Computed values

Q: What does r2SCAN+rVV10 give for MnSe in C2/m (under +2% of biaxial strain in the (11-20) plane)?
A: The maximum local spin moment is 4.305 μB.